{"formula": "weberite-type Ag2NiCrF7", "sg": "Imma", "xc": "r2SCAN+U shifted to the HSE06 gap", "lowest photon energy with direct absorption coefficient α_dir ≥ 1 μm⁻¹ [eV]": 4.38, "computed absorption onset energy minus bandgap [eV]": 0.85, "lowest photon energy with direct absorption coefficient α_dir ≥ 10 μm⁻¹ [eV]": 6.07, "direct absorption coefficient at 589 nm [per μm]": 0.00, "photovoltaic efficiency limit of a 0.5 μm film from direct optical transitions [%]": 0.0}